Simulation summary

KRbNaIrBr6 [Cm] by PET-MAD-S 1.6 (machine-learned potential) → ΔH_mix relative to Rb2NaIrBr6 (P-3m1) and K2NaIrBr6 (P-3m1) 0.086 meV per atom